Simulation summary

We ran r²SCANh on pyrochlore bismuth pyrostannate (Fd3̄m, No. 227) and found that its magnetic moment per atom is 0.00 μ_B/atom.
When ErCsSiS₄ (P2₁2₁2₁, No. 19) is calculated with HSEsol (remark: 4f moments left out), the magnetic moment per atom is 0.00 μ_B/atom.
When CrHgTeO₆ (C2/c, No. 15) is calculated with r2SCAN, the magnetic moment per atom is 0.00 μ_B/atom.
We ran HSEsol on MgCa₃Se₄ (P4/mmm, No. 123) and found that its magnetic moment per atom is 0.00 μ_B/atom.